| formula | symmetry | case | functional | result |
|---|---|---|---|---|
| zinc-blende CdS | F-43m | Sn on S's site | HSE06 | nearest-neighbour distance dNN of Sn (neighbour: S), charge +4 2.60 Å; off-center displacement of Sn (charge state +4) 2.04 Å; nearest-neighbour distance dNN of Sn (neighbour: Cd), charge +1 2.91 Å; off-center displacement of Sn (charge state +1) 0.02 Å; nearest-neighbour distance dNN of Sn (neighbour: Cd), charge 0 2.69 Å; off-center displacement of Sn (charge state 0) 0.05 Å |
| 1T-HfS2 | P-3m1, #164 | sulfur-site tin | DD-RSH-CAM | nearest-neighbour distance dNN of Sn (neighbour: S), charge +4 2.57 Å; off-center displacement of Sn (charge state +4) 1.38 Å; nearest-neighbour distance dNN of Sn (neighbour: S), charge +2 2.63 Å; off-center displacement of Sn (charge state +2) 1.00 Å; nearest-neighbour distance dNN of Sn (neighbour: Hf), charge 0 3.00 Å; off-center displacement of Sn (charge state 0) 0.64 Å |
| 2H-MoS2 | P63/mmc | Sn on Mo's site | HSE06 | nearest-neighbour distance dNN of Sn (neighbour: S), charge 0 2.51 Å; off-center displacement of Sn (charge state 0) 0.04 Å; nearest-neighbour distance dNN of Sn (neighbour: S), charge -1 2.49 Å; off-center displacement of Sn (charge state -1) 0.06 Å; nearest-neighbour distance dNN of Sn (neighbour: S), charge -2 2.49 Å; off-center displacement of Sn (charge state -2) 0.03 Å |